When the (11-22) surface of Y5Pt3 in #193 is calculated with r2SCAN, the work function is 3.2 eV.
We ran r2SCAN+rVV10 on the (010) surface of AgAsS in Pnma and found that its work function is 5.2 eV.
We ran r2SCAN on the (112) surface of La2ZnSb4 in #115 and found that its work function is 4.1 eV.
When the (010) surface of Pr3AsSe2 in #71 is calculated with r2SCAN, the work function is 2.7 eV.